Computed values

With LAK on r²SCAN geometries, we obtain for an In atom (bonded to 7 O; 2.78 Å from the defect) at interstitial H (charge +1; as a hydroxyl; nearest metals In at 2.6 Å, In at 2.7 Å, In at 2.8 Å, Ga at 2.8 Å and Zn at 2.9 Å) in non-crystalline InGaZnO4 formed by cooling at 270 kelvin per picosecond (remark: such values missed their lab check, which had only other elements; a learned potential made the glass; includes a lasting rearrangement of the glass) a C_Q(¹¹⁵In) of -123 MHz.
Calculations on an In atom (bonded to 6 O; to 5 O without the defect; 2.87 Å from the defect) at interstitial H (charge -1; as a hydroxyl; nearest metals In at 2.7 Å, In at 2.9 Å, In at 2.9 Å, In at 3.0 Å and In at 3.2 Å) in amorphous In2O3 with DFT (r2SCAN) (remark: such values missed their lab check, which had only other elements; a learned potential made the glass; the structure isn't a minimum in HSE06; it may ionize in a larger cell; metals trap two of the electrons, and in HSE06 such forms are almost never as stable as charge +1; includes a lasting rearrangement of the glass; the sign means little, as η is near 1) yield a C_Q(¹¹⁵In) of 110 MHz and an electric-field-gradient (EFG) asymmetry η of 0.90.
With DFT (r2SCAN), we obtain for an In atom (with a share of the trapped electrons; neighbours O at 2.08, 2.13, 2.20 and 2.24 Å; nearest metal Zn at 2.85 Å; 2.09 Å from the defect) at an O vacancy (charge 0; the missing O was bonded to 3 In; nearest metals In at 2.0 Å, In at 2.1 Å, In at 2.3 Å, In at 2.9 Å and Zn at 3.2 Å) in non-crystalline In–Ga–Zn oxide with [In]:[Ga]:[Zn] = 10:1:1 (remark: such values missed their lab check, which had only other elements; a learned potential made the glass; it may ionize in a larger cell) a C_Q(¹¹⁵In) of -98 MHz and an electric-field-gradient (EFG) asymmetry η of 0.47.
Calculations on an In atom (bonded to 4 O; 3.42 Å from the defect) at interstitial H (charge -1; as H on metal; nearest metals Zn at 1.9 Å, In at 2.0 Å, In at 2.2 Å, Zn at 3.2 Å and Ga at 3.3 Å) in amorphous In-Ga-Zn oxide (In:Ga:Zn = 5:1:6) with LAK on r²SCAN geometries (remark: such values missed their lab check, which had only other elements; a learned potential made the glass; usually not the lowest form at this charge) yield a C_Q(¹¹⁵In) of 149 MHz.
With LAK on r²SCAN geometries, we obtain for an In atom (bonded to 5 O; 3.12 Å from the defect) at an O vacancy holding one H (charge +1; as H on metal; the missing O was bonded to 2 In and 1 Ga; nearest metals In at 2.0 Å, In at 2.1 Å, Ga at 2.8 Å, In at 3.1 Å and Ga at 3.2 Å) in amorphous ternary oxide containing indium and gallium in a mole ratio of 2 to 1 (remark: such values missed their lab check, which had only other elements; a learned potential made the glass; includes a lasting rearrangement of the glass) a C_Q(¹¹⁵In) of 140 MHz.
With r²SCAN with semicore states, we obtain for an In atom (bonded to 6 O at 2.13 to 2.26 Å) in non-crystalline In–Ga–Zn oxide with [In]:[Ga]:[Zn] = 2:1:2 (undefected host, quenched structure no. 3) (remark: such values missed their lab check, which had only other elements; a learned potential made the glass) a C_Q(¹¹⁵In) of -204 MHz.
With HSE06 on r²SCAN geometries, we obtain for an In atom (bonded to 5 O; 3.80 Å from the defect) at an O vacancy (charge +2; the missing O was bonded to 1 In and 3 Zn; nearest metals Zn at 2.3 Å, Zn at 2.3 Å, Zn at 2.5 Å, In at 2.5 Å and Zn at 3.0 Å) in amorphous ternary oxide containing indium and zinc in a mole ratio of 1 to 1 (remark: such values missed their lab check, which had only other elements; a learned potential made the glass) a C_Q(¹¹⁵In) of -272 MHz.
With DFT (r2SCAN), we obtain for an In atom (bonded to 5 O; 2.59 Å from the defect) at interstitial H (charge +1; as a hydroxyl; nearest metals Zn at 2.6 Å, In at 2.6 Å, In at 2.6 Å, Zn at 3.0 Å and Ga at 3.0 Å) in amorphous In-Ga-Zn oxide (In:Ga:Zn = 2:1:1) (remark: such values missed their lab check, which had only other elements; a learned potential made the glass; the sign means little, as η is near 1) a C_Q(¹¹⁵In) of -131 MHz and an electric-field-gradient (EFG) asymmetry η of 0.92.
With DFT (r2SCAN), we obtain for an In atom (bonded to 6 O at 2.06 to 2.61 Å) in non-crystalline In–Ga–Zn oxide with [In]:[Ga]:[Zn] = 1:2:1 (undefected host, quenched structure no. 4) (remark: such values missed their lab check, which had only other elements; a learned potential made the glass) a C_Q(¹¹⁵In) of -206 MHz and an electric-field-gradient (EFG) asymmetry η of 0.74.
With r²SCAN with semicore states, we obtain for an In atom (bonded to 5 O at 2.06 to 2.22 Å) in non-crystalline In–Ga–Zn oxide with [In]:[Ga]:[Zn] = 3:1:2 (undefected host, quenched structure no. 6) (remark: such values missed their lab check, which had only other elements; a learned potential made the glass) a C_Q(¹¹⁵In) of -125 MHz.
Calculations on an In atom (bonded to 5 O at 2.04 to 2.26 Å) in non-crystalline In–Ga–Zn oxide with [In]:[Ga]:[Zn] = 4:1:1 (undefected host, quenched structure no. 1) with DFT (r2SCAN) (remark: such values missed their lab check, which had only other elements; a learned potential made the glass) yield a C_Q(¹¹⁵In) of 226 MHz and an electric-field-gradient (EFG) asymmetry η of 0.72.
With HSE06 on r²SCAN geometries, we obtain for an In atom (bonded to 5 O; to 6 O without the defect; 2.97 Å from the defect) at an O vacancy holding one H (charge +1; as H on metal; the missing O was bonded to 4 In; nearest metals In at 2.1 Å, In at 2.2 Å, In at 2.3 Å, In at 3.0 Å and Ga at 3.3 Å) in amorphous In-Ga oxide (In:Ga = 3:1) (remark: such values missed their lab check, which had only other elements; a learned potential made the glass; the sign means little, as η is near 1) a C_Q(¹¹⁵In) of 293 MHz.
Calculations on an In atom (bonded to 6 O at 2.11 to 2.35 Å) (the 2nd highest in coupling of 3 such) in non-crystalline In–Ga–Zn oxide with [In]:[Ga]:[Zn] = 5:1:3 (undefected host, quenched structure no. 1) with r²SCAN with semicore states (remark: such values missed their lab check, which had only other elements; a learned potential made the glass) yield a C_Q(¹¹⁵In) of 143 MHz.
With DFT (r2SCAN), we obtain for an In atom (bonded to 5 O; to 6 O without the defect; 2.51 Å from the defect) at an O vacancy (charge +2; the missing O was bonded to 1 In and 2 Ga; nearest metals Ga at 2.4 Å, In at 2.5 Å, Ga at 2.9 Å, Ga at 2.9 Å and Ga at 3.3 Å) in non-crystalline In–Ga–Zn oxide with [In]:[Ga]:[Zn] = 1:4:1 (remark: such values missed their lab check, which had only other elements; a learned potential made the glass) a C_Q(¹¹⁵In) of 218 MHz and an electric-field-gradient (EFG) asymmetry η of 0.29.
With LAK on r²SCAN geometries, we obtain for an In atom (bonded to 6 O; 3.77 Å from the defect) at interstitial H (charge -1; as H on metal; nearest metals Zn at 1.6 Å, Zn at 1.7 Å, Zn at 2.9 Å, Ga at 3.2 Å and In at 3.5 Å) in non-crystalline In–Ga–Zn oxide with [In]:[Ga]:[Zn] = 1:1:4 (remark: such values missed their lab check, which had only other elements; a learned potential made the glass; usually not the lowest form at this charge; includes a lasting rearrangement of the glass; the sign means little, as η is near 1) a C_Q(¹¹⁵In) of 152 MHz.
With HSE06 on r²SCAN geometries, we obtain for an In atom (bonded to 4 O; to 6 O without the defect; 2.47 Å from the defect) at an O vacancy (charge 0; the missing O was bonded to 4 In; nearest metals In at 1.7 Å, In at 1.8 Å, In at 2.5 Å, Zn at 2.9 Å and In at 2.9 Å) in amorphous In-Zn oxide (In:Zn = 1:2) (remark: such values missed their lab check, which had only other elements; a learned potential made the glass; includes a lasting rearrangement of the glass) a C_Q(¹¹⁵In) of -283 MHz.
With HSE06 on r²SCAN geometries, we obtain for an In atom (bonded to 5 O; to 6 O without the defect; 2.53 Å from the defect) at an O vacancy (charge 0; the missing O was bonded to 2 In, 1 Ga and 1 Zn; nearest metals Ga at 1.6 Å, In at 1.7 Å, Zn at 2.1 Å, In at 2.5 Å and In at 3.5 Å) in amorphous In-Ga-Zn oxide (In:Ga:Zn = 2:3:1) (remark: such values missed their lab check, which had only other elements; a learned potential made the glass) a C_Q(¹¹⁵In) of -341 MHz.
With LAK on r²SCAN geometries, we obtain for an In atom (bonded to 5 O at 2.08 to 2.15 Å) in non-crystalline In–Ga–Zn oxide with [In]:[Ga]:[Zn] = 2:2:1 (undefected host, quenched structure no. 8) (remark: such values missed their lab check, which had only other elements; a learned potential made the glass) a C_Q(¹¹⁵In) of -110 MHz.
With DFT (r2SCAN), we obtain for an In atom (with a share of the trapped electrons; neighbours O at 2.11, 2.24, 2.30 and 2.32 Å; nearest metal Zn at 2.89 Å; 1.76 Å from the defect) at an O vacancy (charge 0; the missing O was bonded to 1 In, 1 Ga and 1 Zn; nearest metals Ga at 1.7 Å, In at 1.8 Å, Zn at 2.5 Å, Zn at 3.3 Å and Zn at 3.5 Å) in amorphous In-Ga-Zn oxide (In:Ga:Zn = 1:3:6) (remark: such values missed their lab check, which had only other elements; a learned potential made the glass) a C_Q(¹¹⁵In) of -232 MHz and an electric-field-gradient (EFG) asymmetry η of 0.21.
Calculations on an In atom (bonded to 5 O; to 6 O without the defect; 2.48 Å from the defect) at an O vacancy (charge +2; the missing O was bonded to 2 In, 1 Ga and 1 Zn; nearest metals In at 2.4 Å, In at 2.5 Å, Zn at 2.6 Å, Ga at 2.8 Å and Zn at 2.9 Å) in non-crystalline In–Ga–Zn oxide with [In]:[Ga]:[Zn] = 2:1:3 with LAK on r²SCAN geometries (remark: such values missed their lab check, which had only other elements; a learned potential made the glass) yield a C_Q(¹¹⁵In) of -224 MHz.
Calculations on an In atom (bonded to 5 O at 2.08 to 2.22 Å) in amorphous ternary oxide containing indium and zinc in a mole ratio of 1 to 5 (undefected host, quenched structure no. 1) with DFT (r2SCAN) (remark: such values missed their lab check, which had only other elements; a learned potential made the glass) yield a C_Q(¹¹⁵In) of 288 MHz and an electric-field-gradient (EFG) asymmetry η of 0.33.
Calculations on an In atom (bonded to 5 O; to 6 O without the defect; 3.93 Å from the defect) at an O vacancy holding two H (charge 0; as two H on metals; the missing O was bonded to 4 In; nearest metals In at 2.1 Å, In at 2.2 Å, In at 2.7 Å, In at 3.0 Å and In at 3.5 Å) in amorphous ternary oxide containing indium and zinc in a mole ratio of 2 to 1 with LAK on r²SCAN geometries (remark: such values missed their lab check, which had only other elements; a learned potential made the glass; the structure isn't a minimum in HSE06) yield a C_Q(¹¹⁵In) of 188 MHz.
Calculations on an In atom (bonded to 6 O at 2.08 to 2.32 Å) in non-crystalline In–Ga–Zn oxide with [In]:[Ga]:[Zn] = 4:2:3 (undefected host, quenched structure no. 2) with HSE06 on r²SCAN geometries (remark: such values missed their lab check, which had only other elements; a learned potential made the glass; the sign means little, as η is near 1) yield a C_Q(¹¹⁵In) of -158 MHz.
With HSE06 on r²SCAN geometries, we obtain for an In atom (bonded to 5 O at 2.10 to 2.29 Å) in amorphous ternary oxide containing indium and gallium in a mole ratio of 1 to 2 (undefected host, quenched structure no. 2) (remark: such values missed their lab check, which had only other elements; a learned potential made the glass) a C_Q(¹¹⁵In) of 288 MHz.